Simulation summary

karrooite (MgTi2O5) (space group Cmcm); derived from the RPA on formation and cohesion (on r2SCAN's orbitals); formation energy per O atom by the RPA -5.11 eV
rock-salt SrO (space group Fm-3m); derived from the RPA on formation and cohesion (on r2SCAN's orbitals); formation energy per O atom by the RPA -6.07 eV
Sr2La2O5 (space group Cmce, No. 64); derived from the RPA on formation and cohesion (on r2SCAN's orbitals); formation energy per O atom by the RPA -5.91 eV
Sr3(BO3)2 (space group R-3c); derived from the RPA on formation and cohesion (on r2SCAN's orbitals); formation energy per O atom by the RPA -5.76 eV
Sr2GaTaO6 (space group I4/m, No. 87); derived from the RPA on formation and cohesion (on r2SCAN's orbitals); formation energy per O atom by the RPA -5.11 eV
Ba3Nb4O12 (space group Im-3m, No. 229); derived from the RPA on formation and cohesion (on r2SCAN's orbitals); formation energy per O atom by the RPA -4.79 eV
LaAgTa2O7 (space group I-4m2); derived from the RPA on formation and cohesion (on r2SCAN's orbitals); formation energy per O atom by the RPA -4.43 eV
Sr2YTaO6 (space group I4/m, No. 87); derived from the RPA on formation and cohesion (on r2SCAN's orbitals); formation energy per O atom by the RPA -5.77 eV